According to r²SCAN, AgSb2As (P4mm) has a reflectance (450 nm) of 71 %, a reflectance (550 nm) of 84 %, a reflectance (633 nm) of 82 % and a reflectance (650 nm) of 82 %. At the r²SCAN level, CaZn2Ga3 (P6/mmm) shows a reflectance (450 nm) of 72 %, a reflectance (550 nm) of 63 %, a reflectance (633 nm) of 64 % and a reflectance (650 nm) of 64 %. According to r²SCAN, Rh3Ir4Pt2 (C2/m) has a reflectance (450 nm) of 76 %, a reflectance (550 nm) of 78 %, a reflectance (633 nm) of 78 % and a reflectance (650 nm) of 78 %. According to r²SCAN, La2Ag2Au3 (Cmcm) has a reflectance (450 nm) of 44 %, a reflectance (550 nm) of 55 %, a reflectance (633 nm) of 62 % and a reflectance (650 nm) of 62 %. At the r²SCAN level, CaCu2Sb2 (I4/mmm) shows a reflectance (450 nm) of 52 %, a reflectance (550 nm) of 45 %, a reflectance (633 nm) of 43 % and a reflectance (650 nm) of 43 %. At the r²SCAN level, TaVMn4 (F-43m) shows a reflectance (450 nm) of 58 %, a reflectance (550 nm) of 58 %, a reflectance (633 nm) of 59 % and a reflectance (650 nm) of 58 %. According to r²SCAN, CrRu6Al5 (Cmmm) has a reflectance (450 nm) of 52 %, a reflectance (550 nm) of 56 %, a reflectance (633 nm) of 62 % and a reflectance (650 nm) of 62 %. At the r²SCAN level, Mg5Ag4In (P4/mmm) shows a reflectance (450 nm) of 81 %, a reflectance (550 nm) of 83 %, a reflectance (633 nm) of 82 % and a reflectance (650 nm) of 81 %. According to r²SCAN, Mg2AgAu4Al (R-3m) has a reflectance (450 nm) of 82 %, a reflectance (550 nm) of 82 %, a reflectance (633 nm) of 76 % and a reflectance (650 nm) of 76 %. At the r2SCAN+U level, Ba3Fe2AlO9 (P-3m1) shows a reflectance (450 nm) of 22 %, a reflectance (550 nm) of 18 %, a reflectance (633 nm) of 18 % and a reflectance (650 nm) of 20 %. At the r²SCAN level, Zr4RhGa (I422) shows a reflectance (450 nm) of 54 %, a reflectance (550 nm) of 54 %, a reflectance (633 nm) of 59 % and a reflectance (650 nm) of 61 %. At the r²SCAN level, YRhSn (Pnma) shows a reflectance (450 nm) of 48 %, a reflectance (550 nm) of 47 %, a reflectance (633 nm) of 41 % and a reflectance (650 nm) of 40 %. According to r²SCAN, Y4MgZnAl2 (R-3m) has a reflectance (450 nm) of 56 %, a reflectance (550 nm) of 56 %, a reflectance (633 nm) of 57 % and a reflectance (650 nm) of 57 %. According to r²SCAN, Ag4SnP10 (R3m) has a reflectance (450 nm) of 38 %, a reflectance (550 nm) of 40 %, a reflectance (633 nm) of 36 % and a reflectance (650 nm) of 36 %. At the r²SCAN level, MgNiIrAl (F-43m) shows a reflectance (450 nm) of 50 %, a reflectance (550 nm) of 55 %, a reflectance (633 nm) of 62 % and a reflectance (650 nm) of 63 %. According to r2SCAN+rVV10, SrCaZn2Bi4 (I4mm) has a reflectance (450 nm) of 58 %, a reflectance (550 nm) of 45 %, a reflectance (633 nm) of 39 % and a reflectance (650 nm) of 38 %. At the r²SCAN level, SrCuZn6 (P4/mmm) shows a reflectance (450 nm) of 79 %, a reflectance (550 nm) of 78 %, a reflectance (633 nm) of 83 % and a reflectance (650 nm) of 83 %. According to r2SCAN+rVV10, Ba3Au2 (R-3m) has a reflectance (450 nm) of 72 %, a reflectance (550 nm) of 68 %, a reflectance (633 nm) of 68 % and a reflectance (650 nm) of 68 %. According to r²SCAN, La3Au2N (C2/c) has a reflectance (450 nm) of 30 %, a reflectance (550 nm) of 36 %, a reflectance (633 nm) of 44 % and a reflectance (650 nm) of 45 %. At the r²SCAN level, Ag6SiO4(SeO4) (I41/amd) shows a reflectance (450 nm) of 19 %, a reflectance (550 nm) of 20 %, a reflectance (633 nm) of 18 % and a reflectance (650 nm) of 18 %. According to r2SCAN+rVV10, La2RhBi4 (P-4m2) has a reflectance (450 nm) of 37 %, a reflectance (550 nm) of 40 %, a reflectance (633 nm) of 59 % and a reflectance (650 nm) of 61 %. According to r²SCAN, BaAuZnGe2 (I-4m2) has a reflectance (450 nm) of 53 %, a reflectance (550 nm) of 50 %, a reflectance (633 nm) of 47 % and a reflectance (650 nm) of 47 %. At the r²SCAN level, LaRuAs2 (I4/mmm) shows a reflectance (450 nm) of 47 %, a reflectance (550 nm) of 53 %, a reflectance (633 nm) of 52 % and a reflectance (650 nm) of 54 %. According to r²SCAN, Ba2Pd4SbAs3 (P-4m2) has a reflectance (450 nm) of 23 %, a reflectance (550 nm) of 42 %, a reflectance (633 nm) of 57 % and a reflectance (650 nm) of 59 %.